DFT results

germanium(IV) selenide (GeSe2) (space group Fdd2, No. 43), (001) surface / r²SCAN / surface formation energy: 0.21 J m⁻²
CuLaBaTe3 (space group Pnma, No. 62) / HSE06 / theoretical min. direct gap: 1.42 eV
Bi4Cd3Ba2 (space group Cmce, No. 64) / r²SCAN / mass density: 8.28 g/cm3 / energy relative to the most stable decomposition products: 14 meV per atom / E_coh: 2.41 eV atom⁻¹ / density of states at the Fermi level: 0.33 per eV per atom
Hf4Sc3N8 (space group C2/m, No. 12) / r²SCAN+rVV10 / elongation of the equilibrium morphology: 1.03 / ECS flatness: 1.01 / weighted surface energy of the Wulff shape: 1.637 J m⁻² / energy of formation for a particle 5 nanometres in size: -1.849 eV atom⁻¹ / sphericity of the Wulff shape: 0.81
TiV3O9 (space group Cc), (010) surface / r²SCAN+U / H2O adsorption energy at a metal or metalloid cation site: -1.18 eV / NH3 adsorption energy at a metal or metalloid cation site: -1.61 eV / ΔΔE_ads(H2O − NH3) at a metal/metalloid ion site: 0.44 eV
Ru3Zr3Ge2B (space group P-62m, No. 189) / r²SCAN / shear modulus G: 112 GPa / Young modulus: 282 GPa
SnSc3N2 (space group P63/mmc, No. 194), (10-12) surface / r²SCAN / workfunction: 3.17 eV
AlZn2Hf (space group P4/mmm, No. 123) / PBEsol / average energy of a set of vacancies: 2.06 eV
Cu3Ni3Ti2 (space group Pmm2, No. 25) / r²SCAN / cell volume per atom: 12.0 Å^3/atom
Cu3AsS4 (space group I-42m, No. 121) / r²SCAN+rVV10 / net magnetic moment μ: 0.00 Bohr magnetons per atom
Zr2W3Si4 (space group Pnma), (101) surface / r²SCAN / surface formation energy: 2.07 J m⁻²
MnV2O4 (space group I41/amd), (211) surface / r²SCAN (remark: may be polar) / surface formation energy: 1.52 J m⁻²
L12 CuNi3 / r²SCAN / net magnetic moment μ: 0.43 Bohr magnetons per atom
Nb3MgO8 (space group Cm, No. 8) / r²SCAN / bulk modulus B: 143 GPa
cuprous selenocyanate (CuSeCN) (space group R3m, No. 160) / r²SCAN / cell volume per atom: 19.5 Å^3/atom
CaYAlO4 (space group I4mm), (100) surface / r²SCAN / VBM depth below vacuum: 4.99 eV